{"compound": "RuF5* dissociation to RuF4* + F* on CH3/Ru(0001) with 5.9 CH3 species/nm²", "system": "simulation cell of 1.02 nm² in the surface plane", "method": "r²SCAN+rVV10//rev-vdW-DF2", "remark": "the same calculation in rev-vdW-DF2 missed its lab check on clean surfaces' barriers", "forward activation barrier from the adsorbed reactant [eV]": 0.85, "apparent activation barrier, referenced to the gas-phase reactant [eV]": -3.84, "change in apparent activation energy relative to the clean surface, both measured from the gas phase [eV]": 0.67}
{"compound": "ZnF2(110) surface", "system": "reaction Zn* + F* + CF3COOH(g) → Zn(CF3COO)* + HF(g) at a top Zn atom (originally bonded to 5 F), lateral cell area of 1.65 nm²", "method": "r²SCAN+rVV10", "remark": "not checked against measurements", "reaction energy of the ligand uptake step [eV]": -0.65}
{"compound": "(101) surface of α-cristobalite SiO2 with 4.9 Q³ silanols per nm²", "system": "reaction O-AsCl2* + H2O → O-AsCl(OH)* + HCl (co-reactant's ligand exchange; following O-H* + AsCl3 → O-AsCl2* + HCl; the grafted As is bonded to one O of the surface), periodic cell with a 1.63 nm² cross section", "method": "r²SCAN+rVV10", "vacuum-aligned highest occupied eigenvalue of the slab in the final state without any gas-phase product [eV]": -7.97, "slab LUMO energy relative to vacuum after the reaction step (any gaseous product removed) [eV]": -2.20, "shift in the cell's dipole toward the vacuum after the step and purge of any gaseous product, referenced to the pre-step surface [e Å]": 0.03}
{"compound": "2H-AlN", "system": "antimony incorporated on the nitrogen sublattice, total magnetic moment 1 μB for q = +1 and 0 μB for q = 0", "method": "HISS", "generalized coordinate change ΔQ, charge states +1/0 [amu^½ Å]": 1.56, "maximum atomic displacement between charge states +1 and 0 [angstrom]": 0.21}
{"compound": "organosilicate glass (SiCOH) with one methyl group to three Si (modelled as Si30C10O55H30)", "system": "reaction Si-O + H2S → Si-SH + H-O of one molecule with one Si-O bond, at one 1.62 Å bond picked as typical, with the attacked Si bonded to 4 O, and the leaving O to 2 Si at an angle of 137° to the bond", "method": "PBE0-D3(BJ) on r²SCAN+rVV10 geometries", "remark": "not checked against measurements; the glass is a bond-switching model", "reactant complex energy with respect to the isolated molecule and the empty glass [eV]": -0.08}
{"compound": "ZrSi2", "space_group": "Cmcm", "system": "C49 structure, axes c < a < b, in tension along [001], other stresses relaxed", "method": "DFT (r2SCAN)", "remark": "past the first instability in r2SCAN", "true stress at 10% elongation [GPa]": 18.2, "true stress at 12.5% elongation [GPa]": 20.6, "true stress at 15% elongation [GPa]": 22.8, "true stress at 17.5% elongation [GPa]": 25.1, "true stress at 20% elongation [GPa]": 26.7, "true stress at 22.5% elongation [GPa]": 27.8}
{"compound": "a single Mn adatom on monolayer MoSe2", "method": "transition-state theory on HSE06//r²SCAN+rVV10 with r²SCAN+rVV10's prefactor", "remark": "the same calculation in r2SCAN+rVV10 missed its lab check on barriers; only a scale, as the barrier is under 3 kT", "adatom hop rate per path along the easy diffusion direction at 400 °C [s⁻¹]": 2.4e+11}
{"compound": "TiSi2", "space_group": "Cmcm", "system": "free-standing 0.45 nm diameter [001] nanowire, 4 atoms per repeat, as TiSi3, 300 K, current along the wire", "method": "PBEsol on rescaled r²SCAN geometries", "remark": "not checked against measurements; partly reconstructed from the ideal cut", "G_ball [G₀]": 1.87, "ballistic electrical conductance divided by cross-section area [×10¹⁵ S/m²]": 0.921, "ballistic conductance per unit area relative to bulk": 2.40, "CRTA conductivity divided by the bulk value at identical τ": 1.86, "majority-spin fraction of the ballistic conductance [%]": 95}
{"compound": "pristine RuO2(110)", "system": "ordered monolayer of the amine C4H11N (R-NH2 → RNH2*, R = butyl), grafting density 3.4 molecules/nm², 2 per simulation cell", "method": "optB88-vdW on rev-vdW-DF2 geometries", "remark": "not checked against measurements; r2SCAN+rVV10's magnetism here may be an artefact; noisy by about 0.05 eV", "Φ_bare [eV]": 5.75}
{"compound": "cubic Y2O3", "space_group": "Ia-3", "system": "Ge on Y's site next to N on O's site, charge +1, C1 symmetry, atom: the defect's N, with 1 Ge, 3 Y and 5 O as neighbours", "method": "DFT (r2SCAN)", "highest single-atom vibrational wavenumber with all other atoms frozen [cm⁻¹]": 609, "middle principal Einstein frequency of the atom with the rest of the lattice held fixed [cm⁻¹]": 323, "ν̃_E (softest axis, all other atoms fixed) [cm⁻¹]": 311}
{"compound": "ZrHfO4", "space_group": "Pc", "system": "platinum incorporated on the hafnium sublattice, polar orthorhombic phase, Hf and Zr in alternate (001) planes, charge +1, spin 1/2, about C1 symmetry, nucleus: O with 1 Pt at 1.97 Å and 2 Zr at 2.06 to 2.22 Å, 2.91 Å from the atom with the most spin", "method": "hybrid DFT (HSE06)", "oxygen-17 hyperfine interaction tensor eigenvalue closest to zero [MHz]": -0.30, "¹⁷O HFC principal value Aii (second largest in magnitude) [MHz]": -1.08, "oxygen-17 hyperfine interaction tensor eigenvalue farthest from zero [MHz]": -17.3, "A_iso^core(¹⁷O) [MHz]": 3.74}
{"compound": "free-standing fluorite (Fm-3m) CeO2(111) slab with 5 cation layers", "system": "NH substituted for O on both faces, 3 per face per 51 Å² cell", "method": "one-shot HSE06 on r²SCAN+rVV10 orbitals and geometries", "remark": "not checked against measurements; sensitive to the arrangement of H; one-shot gaps come out too wide in this compound; the k-mesh can miss a band edge", "bulk-referenced electron affinity (average of the two surfaces) [eV]": 1.90}
{"compound": "AlF2I adsorbate on D0₂₃-type ZrAl3(110), Al termination", "method": "rev-vdW-DF2", "shortest Al(adsorbate)–Al(surface) bond length [angstrom]": 2.77, "d(Al_ads–Zr_surf), shortest [angstrom]": 2.81, "d(F_ads–Al_surf), shortest [angstrom]": 1.90, "maximum Al-F bond length within the adsorbate [angstrom]": 1.84, "d(Al–I) in the adsorbate [angstrom]": 2.58}
{"compound": "pristine RuAl(110)", "system": "ordered monolayer of the phosphonic acid C4H11O3P (R-PO(OH)2 → RPO3* + H2, R = butyl), grafting density 3.99 molecules/nm², 1 per simulation cell", "method": "optB88-vdW on rev-vdW-DF2 geometries", "remark": "not checked against measurements; r2SCAN+rVV10's magnetism here may be an artefact; noisy by about 0.05 eV", "Φ_bare [eV]": 4.92}
{"compound": "gas-phase protolysis Pt(MeCp)(CH3)3 + CH3SH → Pt(CH3S)(MeCp)(CH3)2 + CH4", "method": "PW6B95-D3(BJ)//ωB97X-D3(BJ)", "remark": "the same calculation in ωB97M-V missed its lab check on activation energies", "298 K activation enthalpy for the singlet channel measured from the separated-reactant asymptote [kJ mol⁻¹]": 131.2}
{"compound": "capacitor stack at 0 V (film: wurtzite Al0.86B0.14N (0001), both electrodes: N-terminated WN (0001))", "system": "WN of NiAs structure type constrained to the film's in-plane cell, ordered alloy 8 cationic layers thick with minority cations along zigzag chains, one domain, sharp interfaces", "method": "PBEsol on r²SCAN+rVV10 geometries", "remark": "the same calculation in r2SCAN+rVV10 missed its lab check; the electrode is strained by up to 5.5%; an electrode reconstructed; includes any change in the interface's bonding", "change in electron barrier height on polarisation reversal (pointing away from the electrode minus towards it) [eV]": -0.45}